Computed values

WTi2SiC4 (space group P3m1) by TM => volume 12.3 Å^3/atom